Calculated properties

Calculations on KFeO2 in No. 19 with r²SCAN+U yield a magnetic moment per atom of 0.00 μB per atom. With r2SCAN, we obtain for TaMo4C in No. 129 a magnetic moment per atom of 0.00 μB per atom. Calculations on GeNbO4 in No. 1 with r2SCAN yield a magnetic moment per atom of 0.00 μB per atom. Calculations on CaCu3Tc4O12 in No. 204 with r²SCAN+U (remark: the magnetic order is undecided) yield a magnetic moment per atom of 0.00 μB per atom. With r2SCAN, we obtain for ScAlSiO5 in No. 14 a magnetic moment per atom of 0.00 μB per atom. Calculations on Sr3La2As4 in R3 with r2SCAN yield a magnetic moment per atom of 0.00 μB per atom. With r2SCAN, we obtain for TaNbSi2N6 in No. 15 a magnetic moment per atom of 0.00 μB per atom. With r2SCAN, we obtain for Al5C3N in P63mc a magnetic moment per atom of 0.00 μB per atom. With r2SCAN, we obtain for MnCoP2 in No. 26 a magnetic moment per atom of 0.00 μB per atom. Calculations on AlHfVO6 in No. 7 with r2SCAN yield a magnetic moment per atom of 0.00 μB per atom. With r²SCAN+rVV10, we obtain for CoRu2S6 in No. 58 a magnetic moment per atom of 0.11 μB per atom. With r2SCAN, we obtain for CuPd2F6 in No. 14 a magnetic moment per atom of 0.00 μB per atom.